Computed values

cubic Ag(111)/orthorhombic BaAu2P4(111); r²SCAN+rVV10 (remark: this method failed a lab check: work of separation); work of separation: 1.47 J/m²
rhombohedral YOF(0001)/trigonal Pd3P2S8(0001); r²SCAN+rVV10; work of separation: 0.120 J/m²; shortest distance across: 3.07 Å; interface dipole: 0.0721 eV
tetragonal MoSi2(110)/cubic ZnSe(110); r²SCAN+rVV10 (remark: this method failed a lab check: work of separation); work of separation: 0.977 J/m²
tetragonal FePt(001)/trigonal Sm2O2Se(01-11); r²SCAN+rVV10 (remark: this method failed a lab check: work of separation); work of separation: 1.49 J/m²
cubic BAs(110)/cubic ZnTe(110); r²SCAN+rVV10; work of separation: 0.755 J/m²; shortest distance across: 2.10 Å; interface dipole: 0.816 eV
tetragonal Sn(110)/trigonal Ti6O(10-11); r²SCAN+rVV10; work of separation: 3.20 J/m²; shortest distance across: 2.73 Å; contact potential: 0.975 eV
cubic Co2MnGe(110)/cubic Co2MnSi(110); r²SCAN+rVV10; work of separation: 5.14 J/m²; shortest distance across: 2.40 Å; contact potential: -0.0937 eV
P2/c YTaO4(010) on Pnnm InS(100); r²SCAN+rVV10; work of separation: 0.302 J/m²; shortest distance across: 2.18 Å; interface dipole: -1.64 eV
cubic Ag(111)/tetragonal Nb3Si(110); r²SCAN+rVV10; work of separation: 3.14 J/m²; shortest distance across: 2.81 Å; contact potential: -0.0875 eV
rhombohedral Bi2GeTe4(0001)/cubic ZnS(110); r²SCAN+rVV10; work of separation: 0.265 J/m²; shortest distance across: 3.28 Å; interface dipole: -0.327 eV
TaN(10-10) [P-6m2]/tetragonal TaRu(101); r²SCAN+rVV10; work of separation: 3.12 J/m²; shortest distance across: 2.03 Å; contact potential: 0.864 eV
P-6m2 WN(0001) on I4/mmm Ba2ZrS4(001); r²SCAN+rVV10 (remark: this method failed a lab check: work of separation); work of separation: 2.04 J/m²
orthorhombic FeAs2(010)/orthorhombic Ta3N5(110); r²SCAN+rVV10; work of separation: 0.631 J/m²; shortest distance across: 1.84 Å; interface dipole: 0.602 eV
NiAl(110)/ζ-Fe2N-type W2C(101); r²SCAN+rVV10; work of separation: 3.31 J/m²; work of adhesion (at most twice the metal's surface energy): 3.31 J/m²; spacing: 1.93 Å
cubic NbRh3(100)/orthorhombic Ca3Ti2O7(100); r²SCAN+rVV10 (remark: this method failed a lab check: work of separation); work of separation: 2.43 J/m²
orthorhombic Ir2Si(010)/triclinic HfZrO4(001) [baddeleyite (001)], coincidence cell 2; r²SCAN+rVV10 (remark: this method failed a lab check: work of separation); work of separation: 1.64 J/m²